Simulation summary

MS-PBEl gives InBi2Te2Se2Cl (Cm, #8) (remark: doubtful: it includes the strain energy of another functional's geometry) an enthalpy of mixing ΔH_mix from the C2/m end members Bi2InSe4Cl and Bi2InTe4Cl of 19.08 meV per atom.